DFT results

compound  symmetry  case  method  remark  highest optical phonon frequency at Γ [1/cm]
ordered Cs₀.₅Li₀.₅H₂N  Pm  -  PET-OMAD-S (machine-learned potential)  without LO-TO splitting  3410
MgCd3S4  P3m1  -  DFT-LDA  without LO-TO splitting  364
intermetallic Co₂NiAl₃  C2/m  -  BEEF-vdW  without LO-TO splitting  395
hafnium platinum nickel germanide Hf₄Pt₃NiGe₄  R3m  -  PET-OMat-S (machine-learned potential)  without LO-TO splitting  243
ordered KMg₀.₅Cd₀.₅Bi  P4̄m2  -  PET-OMAD-S (machine-learned potential)  without LO-TO splitting  217
MgHgS2  P-4m2  -2% uniaxial strain along [100]  DFT (r2SCAN)  without LO-TO splitting  351
intermetallic Pd₇Cd  Fm3̄m  -  DFT (PBEsol)  without LO-TO splitting  229
ordered K₀.₄Li₀.₆I  C2/m  -  DFT (PBEsol)  without LO-TO splitting  317
tin lead selenide Sn₂Pb₃Se₆  C2  using the Sn₂Ge₃Se₆ cell parameters  DFT (r2SCAN)  without LO-TO splitting  195
lanthanum palladium silicide LaPd₂Si  R3̄m  -  HISS  without LO-TO splitting  291
V4NiPd  Cmmm  -  DFT (PBEsol)  without LO-TO splitting  305
nickel germanide Ni₂Ge  P6₃/mmc  -1% isotropic strain within the (0001) plane  hybrid DFT (HSE06)  without LO-TO splitting  315
TaSi₃CGe₃  R3m  -  DFT (r2SCAN)  without LO-TO splitting  610
lanthanum indium bismuth telluride LaIn₂BiTe₄  P2/m  +1.2% isotropic strain within the (001) plane  BEEF-vdW  doubtful: the pseudopotential, basis or grid may have caused an error; without LO-TO splitting  131
vanadium selenide VSe  P6₃/mmc  -2.4% isotropic strain within the (0001) plane  DFT (PBEsol)  not the ground state; without LO-TO splitting  259
ordered InP₀.₇₅Sb₀.₂₅  Pmm2  -  DFT (PBEsol)  without LO-TO splitting  317
Zr₃S₄Te₂  P3m1  -1% isotropic strain within the (0001) plane  r²SCAN+D3(BJ)  without LO-TO splitting  336
Ba4PoTe3  Pm-3m  +2.4% biaxial strain in the (001) plane, other dimensions held  DFT (PBEsol)  without LO-TO splitting  100
copper zinc lead selenide Cu₂ZnPbSe₄  I4̄  P = 2 GPa  DFT (r2SCAN)  without LO-TO splitting  214
iron nickel telluride FeNi₂Te₄  C2/m  P = 7.5 GPa  PET-OMat-S (machine-learned potential)  without LO-TO splitting  236
CH₄  I4̄3m  P = 2 GPa  rVV10  without LO-TO splitting  3094
zinc tin chloride ZnSnCl₆  R3̄  -  DFT (PBEsol)  without LO-TO splitting  302
Cu2Sc2STe3  C2  -  MACE-MPA-0 (machine-learned potential)  without LO-TO splitting  322
lanthanum hafnium phosphide LaHfP₂  R3̄m  -  DFT (PBEsol)  without LO-TO splitting  336
barium gold germanide BaAuGe₃  I4mm  -  HSE12  without LO-TO splitting  210
Sr3CaBr8  I4/mmm  +3% uniaxial strain along [001]  hybrid DFT (HSE06)  without LO-TO splitting  150
beryllium cadmium tin arsenide BeCdSn₂As₄  I4̄  -  PET-OMat-S+D3(BJ) (machine-learned potential)  without LO-TO splitting  503
NSe2O  P-1  -  PET-OMat-S+D3(BJ) (machine-learned potential)  without LO-TO splitting  782
ordered Sn₀.₅Ge₀.₅C₃  P3m1  -  hybrid DFT (HSE06)  without LO-TO splitting  1187
ordered Cd₀.₂₅Hg₀.₇₅Te  R3m  -  Stillinger-Weber (force field)  without LO-TO splitting  198
intermetallic BaSrIn  F4̄3m  -  AM05  without LO-TO splitting  92
InB₃P₂Sb₂  P3m1  -  PET-OMat-S (machine-learned potential)  without LO-TO splitting  682